* α-cristobalite SiO2(101) surface with a single-silanol density of 4.9 nm⁻², reaction O-Zr(NMe2)3* + H2O + H2O → O-Zr(NMe2)2(OH)* + HNMe2 + H2O (co-reactant's ligand exchange; following O-H* + Zr(NMe2)4 → O-Zr(NMe2)3* + HNMe2; the grafted Zr is bonded to one O and one OH of the surface), 1.63 nm² cell: ωB97M-V//r2SCAN+rVV10 (remark: r2SCAN+rVV10 missed its lab check on barriers; a barrierless path may exist) activation energy from the adsorbed state 0.36 eV, ΔE‡ measured from the infinitely separated reactants -0.96 eV, reverse barrier height with respect to the products in their adsorbed state 0.77 eV, effective energy barrier including the desorption step (largest climb from any state to any later state) 1.11 eV
* otherwise uncovered silicon (001) surface with 2×1 periodicity, reaction GeH2C4H9* → GeH2* + H* + CH2C(CH3)2(g) (β-hydride elimination; the group's β H atom goes to a surface Si atom that is three or more bonds from its site) at the two atoms of one dimer (Si-GeH2C4H9 and Si-H), 2.36 nm² cell: RPBE//r2SCAN+rVV10 (remark: not checked against measurements; a lower path may exist; the saddle covers only part of the step) activation energy from the start of the reaction path 1.05 eV, reverse barrier height with respect to the products in their adsorbed state 0.23 eV, effective energy barrier including the desorption step (largest climb from any state to any later state) 1.35 eV